1. freestanding ZnO thin film with (11-20) orientation and 10 cation layers derived from the wurtzite structure (P63mc), biaxially strained by +2%, no adsorbates: r2SCAN+rVV10 (remark: not checked against measurements) in-plane stress along the cell's 5.30 Å edge (of the equally strained bulk crystal, positive if tensile) 4.19 GPa, in-plane stress perpendicular to the cell's 5.30 Å edge (of the equally strained bulk crystal, positive if tensile) 3.72 GPa, in-plane shear stress magnitude along the cell's 5.30 Å edge (of the equally strained bulk crystal) 0.00 GPa, surface stress along the cell's 5.30 Å edge (positive if tensile) -1.07 N/m, surface stress perpendicular to the cell's 5.30 Å edge (positive if tensile) -0.69 N/m, magnitude of the shear surface stress along the cell's 5.30 Å edge 0.01 N/m